Simulation summary

| formula | case | method | remark | ΔE_B(Ge 2p) relative to the perfect crystal [eV] | Ge 2p initial-state CLS vs. defect-free bulk [eV] | screening contribution to the Ge 2p binding-energy shift with respect to the pristine crystal [eV] |
|---|---|---|---|---|---|---|
| germanium-I | F–C defect pair (F_{i}–C_{Ge}), at the measured lattice, charge -1, atom: Ge with 1 F at 2.11 Å, 1 C at 2.13 Å and 3 Ge at 2.51 to 2.55 Å, 2.1 Å from the defect | r2SCAN ΔSCF | such values missed their lab check; one k-point can split like atoms by about 0.3 eV | 0.13 | -0.01 | 0.14 |